DFT results

- Ia-3 In2O3 with 9.5×10²⁰ Ta atoms/cm³ occupying 3.12% of the In positions, periodic array of neutral dopants, site beside 6 O, at the undoped r2SCAN lattice, site symmetry 2: DFT (r2SCAN) (remark: not checked against measurements; another form is close in energy, and other methods may prefer it) fractional lattice constant change divided by dopant number density 2.45 Å3, calculated Eg(strained) − Eg(unstrained) for the dopant-induced lattice strain alone -0.040 eV